Formula  Case  Theory  Remark  Binding energy to the surface (negative if bound) [eV]
HNEtMe adsorbed on amorphous SiO2 with 4.1 OH per nm²  molecular adsorbate, areal density 0.69 nm⁻²  rev-vdW-DF2//r²SCAN+rVV10  the same calculation in r2SCAN+rVV10 missed its lab check; one small patch, and a learned potential made the glass; the surface is metastable, as it has a lower form; at best metastable, as a reacted form is lower in r2SCAN+rVV10  -1.05